We ran HSE06 hybrid DFT on AgBa$_2$Br$_5$ in C2/c and found that its computed E$_{gap}$ is 3.59 eV.
We ran PET-OMat-S+D3(BJ) (machine-learned potential) on GeLi$_2$S$_2$Se$_2$Sr in C2 ((001) plane strained biaxially by -2%) and found that its energy relative to the unstrained structure is 5.080 meV/atom and its average in-plane stress (σ$_{xx}$ + σ$_{yy}$)/2 (tensile > 0) is -1.897 GPa.